DFT results

Calculations on ordered GaSe0.875S0.125 in Cm, No. 8 with DFT (LDA) yield a calculated band gap of 0.68 eV.
With DFT (LDA), we obtain for Pb substituting for In in Y3In2N5 in R-3m (1 in 6) a net spin moment of the cell of 0.951 μB and a largest spin moment on one atom of 0.227 μB.